Calculated properties

Task: estimate the LAK on r²SCAN geometries result for a Ga atom (bonded to 4 O and 1 H; to 5 O without the defect; 1.74 Å from the defect) at an O vacancy with one H 2.9 Å away (charge -1; as H on metal; the missing O was bonded to 4 Ga; the metals nearest to the vacant site are Ga at 1.4 Å, Ga at 1.5 Å, Ga at 2.4 Å, Ga at 3.5 Å and Ga at 3.8 Å) in amorphous In-Ga oxide (In:Ga = 1:5) (remark: such values missed their lab check; a learned potential made the glass; metals trap two of the electrons, and in HSE06 such forms are almost never as stable as charge +1).
Answer: quadrupole coupling C_Q of ⁷¹Ga 19.2 MHz

Task: estimate the LAK on r²SCAN geometries result for a Ga atom (neighbours O at 1.82, 1.86, 1.87 and 1.91 Å; nearest metal In at 3.16 Å; 2.28 Å from the defect) at an O vacancy (charge +2; the missing O was bonded to 2 Ga and 1 Zn; nearest metals Zn at 2.0 Å, Ga at 2.3 Å, Ga at 2.6 Å, In at 3.0 Å and Ga at 3.7 Å) in non-crystalline In–Ga–Zn oxide with [In]:[Ga]:[Zn] = 1:4:1 (remark: such values missed their lab check; a learned potential made the glass; includes a lasting rearrangement of the glass).
Answer: quadrupole coupling C_Q of ⁷¹Ga 11.0 MHz and field-gradient asymmetry η 0.27